Computed values

crystal, space group, case, method, remark, result
clean TiN(100) surface, -, "bis(cyclopentadienyl)dihydridomolybdenum adsorbed on a full inhibitor layer of butanethiol (bound by BuSH → C4H9S* + ½ H2; 5.6 per nm²), less one molecule per cell,, 1.78 nm² surface unit cell", rev-vdW-DF2//r²SCAN+rVV10, not checked against measurements; the reference layer relaxed to a lower form, "adsorption energy for molecular (undissociated) adsorption, negative if favourable -0.45 eV"
sapphire (Al2O3), -, C on the O site, HSE06, -, ZPL of the conduction-band-to-defect transition (initial charge state 0) 4.36 eV; reorganization energy for electron capture by the q = 0 defect 1.53 eV; average phonon energy for electron capture in charge state 0 82 meV; Huang–Rhys factor (lower bound) for electron capture in the 0 charge state 18.7; classical ΔEb for nonradiative electron capture at charge 0 1.31 eV; peak emission energy Eem for electron capture at charge 0 (if radiative) 2.83 eV
asymmetric 48.2° grain boundary (5 -7 1)/(-1 -1 1) (Σ15) in fcc Rh, -, -, LAK + Landauer transport, the same calculation in r2SCAN missed its lab check; a lower structure may exist, Sharvin-corrected specific resistance 0.420 fΩ m²; average reflection probability R for electrons incident from the (5 -7 1) grain 50.3 %; average reflection probability R for electrons incident from the (-1 -1 1) grain 47.8 %; specific Landauer conductance (per unit area) 1.168 ×10¹⁵ S/m²
amorphous HfO2 with 6.7×10¹⁴ OH/cm², -, "reaction [C6H6N]* + HfCl4 → Cl* + [C6H6N]HfCl3 at a full inhibitor layer of aniline (bound by aniline + OH* → C6H6N* + H2O; 4.2 per nm²), less one molecule per cell,, 1.19 nm² slab cell, gas phase at 10 Pa", transition-state theory on optB88-vdW//r²SCAN+rVV10, "not checked against measurements; from a constrained structure, not a true saddle; one patch of a glass that a learned potential made; the products lie above the transition state; with estimated vibrations", "log10 of the net rate per site in s⁻¹ at 150 °C, ignoring competing reactions 0.1; log10 of the net rate per site in s⁻¹ at 250 °C, ignoring competing reactions -0.3; log10 of the net rate per site in s⁻¹ at 350 °C, ignoring competing reactions -0.5"
amorphous Ga-Zn oxide (Ga:Zn = 1:1), -, "O atom (bonded to 3 Ga; 2.84 Å from the defect) at interstitial H (charge -1; as H on metal; nearest metals Ga at 1.6 Å, Zn at 2.4 Å, Ga at 3.0 Å, Ga at 3.2 Å and Zn at 3.3 Å)", LAK on r²SCAN geometries, such values missed their lab check; a learned potential made the glass; usually not the lowest form at this charge, C_Q (e²qQ/h) of ¹⁷O -1.98 MHz
dehydrated amorphous SiO2 surface exposing strained silicon atoms and bearing 1.4 free OH groups per square nanometer, -, "surface Si atom (bonded to 4 O, and to O of the adsorbate; 1.5 Å below the adsorbate-free surface's top heavy atom) beside intact adsorbed SiMe3(OMe), adsorbed at an areal density of 0.69/nm²", r²SCAN+rVV10, "one small patch, and a learned potential made the glass; the surface is metastable, as it has a lower form", smallest bond length d(Si–O) 1.70 angstrom; longest Si–O bond 1.74 angstrom; surface–adsorbate Si–O bond length 1.81 angstrom
adsorbed BCl + adsorbed H → adsorbed HCl + adsorbed B over W(110), -, -, RPBE//rev-vdW-DF2, "the path may rise further; only an estimate, as no saddle converged; the top lies below the separated reactants or products", "ETS − EIS, with the reactants adsorbed separately as the initial state 0.36 eV"
(10-12)-oriented NbSi2 surface, #181, outer planes as cut: NbSi/Nb/NbSi/Si at depths of 0.0/0.5/0.9/1.3 Å, r²SCAN+rVV10//rev-vdW-DF2, not checked against measurements, E_surf (at mid-range chemical potentials) 3.12 J m-2
gas-phase dissociative electron attachment e⁻ + Al(iBu) → Al⁻ + iBu, -, -, ωB97M-V//ωB97X-D3(BJ), not checked against measurements, thermochemical reaction threshold ΔE(0 K) 2.55 eV
Si(100)-(2×1):H with one H bonded to each Si of every dimer, -, "band of the antisymmetric Si-Cl stretch of Cl bonded to Si (2 modes per cell) at the reacting site after the step Si-H* + SiCl4 → Si-SiCl3* + HCl, 1.2 nm² supercell", rev-vdW-DF2, the product may have lower forms, intensity-weighted ⟨ν̃_harm⟩ 544 cm⁻¹
"fluorinated monoclinic ZrO2(-111), with 18.0 F per nm²", -, "etch step HCl(g) → Cl (on 1 Zr) + H (on 1 O) (HCl splitting its H-Cl bond, starting over Zr and O), 1.33 nm² supercell", rev-vdW-DF2//r²SCAN+rVV10, "not checked against measurements; a higher saddle may lie on the way; the saddle covers only a later part of the step; the surface is metastable, as it has a lower form", E(TS) − E(adsorbed reactants) 0.98 eV; transition-state energy minus the sum of the isolated reactant energies 0.68 eV; overall energy barrier (largest rise from any state to a later one) 0.98 eV
single gas-phase pair of neutral Zr and Pb atoms, -, lowest unrestricted SCF solution located, scalar-relativistic PBE0, unlike r2SCAN's, number of excess majority-spin electrons at a distance of 2.4 Å 0.00